Computed values

* Sn3Ge7Si2 in Cm, (010) plane strained biaxially by +1%: PET-OMat-S (machine-learned potential) energy relative to the unstrained structure 1.742 meV per atom, mean in-plane stress (negative in compression) 1.061 GPa
* Ca2PbBiO6 in R3, (10-10) plane strained biaxially by -0.5%: MACE-MPA-0 (machine-learned potential) energy relative to the unstrained structure 0.356 meV per atom, mean in-plane stress (negative in compression) -0.770 GPa
* LiNbO3-type ZnTiO3 in R3c, +1.5% shear, axes [0001] and [1-100]: MACE-MPA-0 (machine-learned potential) energy relative to the unstrained structure 0.402 meV per atom, tangential stress 0.799 GPa
* Be2Zn5S7 in R3m, +3% biaxial strain in the (0001) plane, other dimensions held: PET-MAD-S 1.6 (machine-learned potential) energy relative to the unstrained structure 18.04 meV per atom, mean in-plane stress (negative in compression) 4.988 GPa
* Ti2RuSi2 in P4/mbm, -2.4% [100] uniaxial strain: PET-OMAD-S (machine-learned potential) energy relative to the unstrained structure 3.707 meV per atom, uniaxial stress (+ tensile, − compressive) -3.260 GPa
* AgCdGaTe2Se in Cc, (100) plane strained biaxially by -1.5%: MACE-MPA-0 (machine-learned potential) energy relative to the unstrained structure 3.183 meV per atom, mean in-plane stress (negative in compression) -1.098 GPa
* Tl6WO12 in R-3, +6.75% shear, axes [11-20] and [0001]: PET-OMat-S (machine-learned potential) energy relative to the unstrained structure 8.218 meV per atom, tangential stress 2.745 GPa
* LuScSi in I4/mmm, -1% biaxial strain in the (001) plane: CHGNet 0.3.0 (machine-learned potential) energy relative to the unstrained structure 1.343 meV per atom, mean in-plane stress (negative in compression) -0.985 GPa
* wurtzite ZnS, +1.2% shear, axes [1-100] and [11-20]: PET-OMAD-S+D3(BJ) (machine-learned potential) energy relative to the unstrained structure 0.268 meV per atom, tangential stress 0.396 GPa
* orthorhombic AgAlO2, under biaxial strain of +1% in the (001) plane, other dimensions fixed: PET-MAD-S 1.6+D3(BJ) (machine-learned potential) energy relative to the unstrained structure 2.040 meV per atom, mean in-plane stress (negative in compression) 2.541 GPa
* ordered In0.5Ga0.5P0.5Sb0.5 in P2221, under biaxial strain of +3% in the (001) plane, other dimensions fixed: PBEsol energy relative to the unstrained structure 17.82 meV per atom, mean in-plane stress (negative in compression) 3.394 GPa
* InBPSb in P3m1, -2.4% [1-100] uniaxial strain: MACE-MPA-0 (machine-learned potential) energy relative to the unstrained structure 3.251 meV per atom, uniaxial stress (+ tensile, − compressive) -1.954 GPa
* ordered Cd0.75Hg0.25S0.5Se0.5 in R3m, (11-20) plane strained biaxially by +1.6%: r²SCAN energy relative to the unstrained structure 3.288 meV per atom, mean in-plane stress (negative in compression) 1.314 GPa
* VFe2Al in Fm-3m, -1% biaxial strain in the (001) plane: PET-OMat-S (machine-learned potential) energy relative to the unstrained structure 3.352 meV per atom, mean in-plane stress (negative in compression) -4.671 GPa
* ordered Ti0.5Zr0.5N in C2/m, +0.8% [010] uniaxial strain: PET-OMAD-S (machine-learned potential) energy relative to the unstrained structure 0.648 meV per atom, uniaxial stress (+ tensile, − compressive) 2.385 GPa
* CoMn in P3m1, (10-10) plane strained biaxially by +2.4%: CHGNet 0.3.0 (machine-learned potential) energy relative to the unstrained structure 7.210 meV per atom, mean in-plane stress (negative in compression) 4.306 GPa
* BaNiF6 in R-3m, (0001) plane strained biaxially by +4.5%: SevenNet-l3i5 (machine-learned potential) energy relative to the unstrained structure 13.42 meV per atom, mean in-plane stress (negative in compression) 2.988 GPa
* CuZr2Sb3 in P-4m2, (001) plane strained biaxially by -1%: SevenNet-l3i5 (machine-learned potential) energy relative to the unstrained structure 1.581 meV per atom, mean in-plane stress (negative in compression) -1.204 GPa
* Ag2AuSb4 in C2/m, under biaxial strain of +1% in the (001) plane, other dimensions fixed: r²SCAN energy relative to the unstrained structure 2.117 meV per atom, mean in-plane stress (negative in compression) 1.352 GPa
* CoPt2Ni8 in C2/m, (010) plane strained biaxially by -0.5%: EAM (force field) energy relative to the unstrained structure 0.342 meV per atom, mean in-plane stress (negative in compression) -0.973 GPa
* Mo2Ni in I4/mcm, under biaxial strain of +1.6% in the (001) plane, other dimensions fixed: EAM (force field) energy relative to the unstrained structure 13.29 meV per atom, mean in-plane stress (negative in compression) 9.056 GPa
* Mg2Ni2Al in Immm, +6.75% shear, axes [001] and [100]: MACE-MPA-0 (machine-learned potential) energy relative to the unstrained structure 9.584 meV per atom, tangential stress 2.903 GPa
* Ta3W2Mo3 in Immm, +0.8% [010] uniaxial strain: MACE-MPA-0 (machine-learned potential) energy relative to the unstrained structure 0.870 meV per atom, uniaxial stress (+ tensile, − compressive) 2.098 GPa
* Hf2PdNi3Al2 in P3m1, -1% uniaxial strain along [11-20]: MACE-MPA-0 (machine-learned potential) energy relative to the unstrained structure 0.834 meV per atom, uniaxial stress (+ tensile, − compressive) -1.753 GPa
* VCo6Ge in P4/mmm, (001) plane strained biaxially by -0.5%: PET-OMat-S (machine-learned potential) energy relative to the unstrained structure 0.349 meV per atom, mean in-plane stress (negative in compression) -0.997 GPa
* D019 Ti3Al, +3.6% shear, axes [1-100] and [0001]: HSE06 (remark: doubtful: the cells may be in different spin or electronic states, so their differences needn't come from the stated change) energy relative to the unstrained structure 4.010 meV per atom
* ordered Ga0.625Al0.375Se0.875S0.125 in P3m1, +3% shear, axes [11-20] and [0001]: PET-OMat-S+D3(BJ) (machine-learned potential) energy relative to the unstrained structure 0.531 meV per atom, tangential stress 0.224 GPa
* cubic perovskite BaNbO3 in Pm-3m, (110) plane strained biaxially by -1%: PET-OMAD-S (machine-learned potential) energy relative to the unstrained structure 2.681 meV per atom, mean in-plane stress (negative in compression) -3.225 GPa
* ordered In0.2Ga0.2Al0.6Sb in Cm, (001) plane strained biaxially by +1.6%: PET-OMat-S+D3(BJ) (machine-learned potential) energy relative to the unstrained structure 3.534 meV per atom, mean in-plane stress (negative in compression) 1.162 GPa
* W2O5 in C2/c, (001) plane strained biaxially by -1%: HSE06 energy relative to the unstrained structure 2.879 meV per atom, mean in-plane stress (negative in compression) -3.785 GPa
* Rb2K2CdBi2 in R-3m, +2% biaxial strain in the (10-10) plane: PBEsol energy relative to the unstrained structure 2.606 meV per atom, mean in-plane stress (negative in compression) 0.466 GPa
* Bi2Se3 in P31c, (10-10) plane strained biaxially by -1%: r²SCAN energy relative to the unstrained structure 0.914 meV per atom, mean in-plane stress (negative in compression) -0.460 GPa